Calculated properties

We ran a mean-field microkinetic model on optB88-vdW//rev-vdW-DF2 (worse than guessing on published processes) on thermal ALD of NiAl on Al-terminated NiAl(100) from Ni(iPr-dad)2, then Al(CH3)2Cl, then H2 (doses: 10 Pa for 2 s then 100 Pa for 10 s then 100 Pa for 10 s, with 5 s purges, iPr-dad: 1,4-diisopropyl-1,4-diazabutadiene) (remark: this model missed its lab check; the model has no sink for the precursor's carbon, so any that stays limits growth; some by-products' volatility is assumed; saturation is unsure, as dense layers rebuild the surface; no growth of NiAl, with solid C favoured; that may be false, as this functional puts deposition too far uphill; the co-reactant alone keeps depositing its own metal) and found that its net growth per cycle of aluminum at a deposition temperature of 300 °C is 0.00 atoms/nm² and its net growth per cycle of nickel at a deposition temperature of 300 °C is 0.00 atoms/nm².

We ran a mean-field microkinetic model on optB88-vdW//rev-vdW-DF2 (worse than guessing on published processes) on thermal ALD of CuAl2 on Al/Cu-terminated θ-CuAl2(101) from Cu(hfac)(cod), then AlH3(N(CH3)3) (doses: 10 Pa for 2 s then 100 Pa for 10 s, with 5 s purges, cod: 1,5-cyclooctadiene, hfac: hexafluoroacetylacetonate) (remark: this model missed its lab check; the precursor already loosens a ligand as it lands; the model has no sink for the precursor's carbon, so any that stays limits growth; some by-products' volatility is assumed; saturation is unsure, as dense layers rebuild the surface; the cycles deposit an excess of the co-reactant's metal, with solid Al2O3 favoured; the co-reactant alone keeps depositing its own metal) and found that its net growth per cycle of aluminum at a deposition temperature of 200 °C is 4100 atoms/nm², its net growth per cycle of copper at a deposition temperature of 200 °C is 0.00 atoms/nm², its net growth per cycle of aluminum at a deposition temperature of 400 °C is 1.2e+06 atoms/nm² and its net growth per cycle of copper at a deposition temperature of 400 °C is 0.00 atoms/nm².

When thermal ALD of CuAl on Al/Cu-terminated η2-CuAl(001) (axes b < c < a) from Cu(acac)2, then Al(CH3CH(CH2)CH3)3 (doses: 10 Pa for 2 s then 100 Pa for 10 s, with 5 s purges, acac: acetylacetonate) is calculated with a mean-field microkinetic model on r2SCAN+rVV10//rev-vdW-DF2 (worse than guessing on published processes) (remark: this model missed its lab check; growth from the precursor alone may be false; the precursor already loosens a ligand as it lands; the model has no sink for the precursor's carbon, so any that stays limits growth; saturation is unsure, as dense layers rebuild the surface; no growth of CuAl, with solid C favoured; that may be false, as this functional puts deposition too far uphill; the co-reactant alone keeps depositing its own metal), the net growth per cycle of aluminum at a deposition temperature of 300 °C is 0.00 atoms/nm², the net growth per cycle of copper at a deposition temperature of 300 °C is 0.00 atoms/nm², the net growth per cycle of aluminum at a deposition temperature of 400 °C is 0.00 atoms/nm² and the net growth per cycle of copper at a deposition temperature of 400 °C is 0.00 atoms/nm².